interstitial O at the coincidence interface of NiAl(110) with Si-terminated 3C-SiC(111), one solute atom per 1.16 nm², matched at 10:14 surface cells, rotated by 10.9°, SiC strained by 1.4% and -0.6% / r²SCAN (remark: not checked against measurements; an idealized interface, with no sites tried inside the SiC) / free-surface segregation energy from an interstitial site in bulk NiAl (negative if bound) (solute on the NiAl fracture surface): -2.65 eV